First-principles data

| Formula | Symmetry | Case | Functional | Lowest optical phonon at the zone centre (negative if imaginary) [cm⁻¹] |
|---|---|---|---|---|
| Na2ThPbSeS3 | Pm | - | SevenNet-0 (machine-learned potential) | 38.57 |
| nickel(II) orthosilicate | Fd-3m | ε_biax = +3% in the (111) plane | PET-OMat-S (machine-learned potential) | 141.6 |